DFT results

Formula & Space group & System & Theory & Result \\
\hline
Li$_{3}$AcSb$_{2}$ & P-3m1 & - & MS0 & calculated direct gap E$_{g}$,dir 0.882 eV \\
BaCaNH & P63mc & +1.2% uniaxial strain along [0001] & HSE06 & calculated direct gap E$_{g}$,dir 2.766 eV; hole effective mass (harmonic mean over directions) 1.728 m0; energy relative to the unstrained structure 0.601 meV/atom; tension-positive uniaxial stress 0.833 GPa \\
C18H12N4 & P-1 & - & HSE06+D3 & calculated direct gap E$_{g}$,dir 2.347 eV \\
BaSiN2O8 & C2/m & - & mBJ & calculated direct gap E$_{g}$,dir 5.528 eV \\
AuTaBr$_{6}$ & R-3 & external pressure of 2 GPa & RS-DDH & calculated direct gap E$_{g}$,dir 1.558 eV \\
cesium hexafluoroaluminate & I4/mmm & - & GW (G0W0 from HSE06) & calculated direct gap E$_{g}$,dir 9.729 eV \\
brownmillerite Sr$_{2}$In$_{2}$O$_{5}$ & Ima2 & uniaxial [010] strain of -1% & HSE06 & calculated direct gap E$_{g}$,dir 2.346 eV; energy relative to the unstrained structure 0.699 meV/atom; tension-positive uniaxial stress -1.306 GPa \\
SnF4 & I-43m & - & LDA (VWN) & calculated direct gap E$_{g}$,dir 2.670 eV \\